When one Nb atom on free-standing monolayer 1H-MoS2 with Re in place of one Mo (at its deepest site) is calculated with r²SCAN+rVV10 (remark: a lower state that displaces an atom of the sheet isn't counted), the Hirshfeld magnetic moment of Nb is 0.00 Bohr magnetons and the net spin magnetization is 0.0 Bohr magnetons.